Computed values

Compound, Space group, Theory, Length of lattice vector a [Å], Theoretical density [g/cm^3], Average nearest-neighbor distance [Å], experimental value
rock-salt ZrS, Fm-3m, DFT (PBEsol), 5.161, 5.957, 2.581, a = 5.25 Å (cF8)